Q: What does DFT-r2SCAN give for an O atom (bonded to 1 In, 2 Ga and 1 Zn at 1.87 to 2.22 Å) in amorphous InGaZnO4 (cooled at 270 K/ps) (defect-free, quenched sample 5) (remark: such values missed their lab check; a learned potential made the glass)?
A: The ¹⁷O NMR quadrupolar coupling parameter C_Q is 4.02 MHz and the quadrupole asymmetry parameter η is 0.79.

Q: What does LAK on r2SCAN geometries give for an O atom (bonded to 2 In and 1 Ga; 2.61 Å from the defect) at an O vacancy holding one H (charge +1; as H on metal; the missing O was bonded to 3 In and 1 Ga; nearest metals In at 2.0 Å, In at 2.2 Å, In at 2.3 Å, Ga at 2.8 Å and Zn at 3.2 Å) in amorphous In-Ga-Zn-O (In:Ga:Zn = 3:1:2) (remark: such values missed their lab check; a learned potential made the glass)?
A: The ¹⁷O NMR quadrupolar coupling parameter C_Q is 4.39 MHz.

Task: estimate the HSE06 on r2SCAN geometries result for an O atom (bonded to 2 In, 1 Ga and 1 Zn; 2.95 Å from the defect) at interstitial H (charge -1; as H on metal; nearest metals Ga at 1.6 Å, Zn at 2.4 Å, In at 2.7 Å, In at 3.3 Å and In at 3.3 Å) in amorphous In-Ga-Zn oxide (In:Ga:Zn = 2:1:1) (remark: such values missed their lab check; a learned potential made the glass; usually not the lowest form at this charge; the sign means little, as η is near 1).
Answer: ¹⁷O NMR quadrupolar coupling parameter C_Q -3.16 MHz

Q: What does LAK on r2SCAN geometries give for an O atom (bonded to 4 Ga; to 3 Ga without the defect; 2.63 Å from the defect) at an O vacancy holding one H (charge +1; as H on metal; the missing O was bonded to 3 Ga; nearest metals Ga at 1.7 Å, Ga at 1.8 Å, Ga at 2.2 Å, Ga at 3.5 Å and Ga at 3.5 Å) in amorphous ternary oxide containing gallium and zinc in a mole ratio of 5 to 1 (remark: such values missed their lab check; a learned potential made the glass)?
A: The ¹⁷O NMR quadrupolar coupling parameter C_Q is 2.75 MHz.

Task: estimate the DFT-r2SCAN result for an O atom (bonded to 1 In and 2 Zn; 3.97 Å from the defect) at interstitial H (charge +1; as a hydroxyl; nearest metals Zn at 2.4 Å, Zn at 2.6 Å, Zn at 2.9 Å, In at 2.9 Å and In at 3.4 Å) in amorphous In-Ga-Zn-O (In:Ga:Zn = 1:1:2) (remark: such values missed their lab check; a learned potential made the glass).
Answer: ¹⁷O NMR quadrupolar coupling parameter C_Q 4.98 MHz and quadrupole asymmetry parameter η 0.60

Q: What does DFT-r2SCAN give for an O atom (bonded to 2 In and 2 Zn; to 2 In and 1 Zn without the defect; 3.09 Å from the defect) at an O vacancy (charge 0; the missing O was bonded to 2 In, 1 Ga and 1 Zn; nearest metals Ga at 1.6 Å, In at 1.8 Å, Zn at 2.3 Å, In at 2.7 Å and In at 3.5 Å) in amorphous In-Ga-Zn-O (In:Ga:Zn = 5:1:6) (remark: such values missed their lab check; a learned potential made the glass)?
A: The ¹⁷O NMR quadrupolar coupling parameter C_Q is -4.09 MHz and the quadrupole asymmetry parameter η is 0.70.

Q: What does LAK on r2SCAN geometries give for an O atom (bonded to 2 Ga and 1 Zn; 2.90 Å from the defect) at interstitial H (charge -1; as H on metal; nearest metals Zn at 1.5 Å, Zn at 1.9 Å, Zn at 2.3 Å, In at 2.7 Å and Zn at 3.3 Å) in amorphous In-Ga-Zn-O (In:Ga:Zn = 2:1:2) (remark: such values missed their lab check; a learned potential made the glass; usually not the lowest form at this charge; includes a lasting rearrangement of the glass)?
A: The ¹⁷O NMR quadrupolar coupling parameter C_Q is 3.69 MHz.

Task: estimate the HSE06 on r2SCAN geometries result for an O atom (bonded to 2 Ga and 1 Zn; 3.35 Å from the defect) at interstitial H (charge -1; as a hydroxyl; nearest metals Ga at 2.5 Å, Ga at 2.6 Å, Ga at 2.6 Å, In at 2.7 Å and Ga at 3.4 Å) in amorphous In-Ga-Zn-O (In:Ga:Zn = 1:2:1) (remark: such values missed their lab check; a learned potential made the glass; metals trap two of the electrons, and in HSE06 such forms are almost never as stable as charge +1; includes a lasting rearrangement of the glass).
Answer: ¹⁷O NMR quadrupolar coupling parameter C_Q -3.78 MHz

Task: estimate the HSE06 on r2SCAN geometries result for an O atom (bonded to 4 In; 2.88 Å from the defect) at an O vacancy holding one H (charge -1; as H on metal; the missing O was bonded to 4 In; nearest metals In at 2.2 Å, In at 2.2 Å, In at 2.2 Å, In at 2.3 Å and In at 3.6 Å) in amorphous In-Ga-Zn oxide (In:Ga:Zn = 10:1:1) (remark: such values missed their lab check; a learned potential made the glass; it may ionize in a larger cell; metals trap two of the electrons, and in HSE06 such forms are almost never as stable as charge +1).
Answer: ¹⁷O NMR quadrupolar coupling parameter C_Q -0.69 MHz

Q: What does HSE06 on r2SCAN geometries give for an O atom (bonded to 4 In; 3.73 Å from the defect) at an O vacancy (charge 0; the missing O was bonded to 4 In; nearest metals In at 1.8 Å, In at 2.2 Å, In at 2.3 Å, In at 2.5 Å and In at 3.7 Å) in amorphous In-Ga-Zn-O (In:Ga:Zn = 5:1:3) (remark: such values missed their lab check; a learned potential made the glass)?
A: The ¹⁷O NMR quadrupolar coupling parameter C_Q is 0.95 MHz.

Task: estimate the HSE06 on r2SCAN geometries result for an O atom (bonded to 2 In and 2 Ga; 3.82 Å from the defect) at an O vacancy (charge +2; the missing O was bonded to 3 In and 1 Ga; nearest metals Ga at 2.0 Å, In at 2.3 Å, In at 2.5 Å, In at 2.7 Å and In at 3.3 Å) in amorphous ternary oxide containing indium and gallium in a mole ratio of 1 to 1 (remark: such values missed their lab check; a learned potential made the glass).
Answer: ¹⁷O NMR quadrupolar coupling parameter C_Q 1.66 MHz

Q: What does DFT-r2SCAN give for an O atom (bonded to 4 In at 2.10 to 2.51 Å) in amorphous In2O3 (defect-free, quenched sample 3) (remark: such values missed their lab check; a learned potential made the glass)?
A: The ¹⁷O NMR quadrupolar coupling parameter C_Q is 3.16 MHz and the quadrupole asymmetry parameter η is 0.21.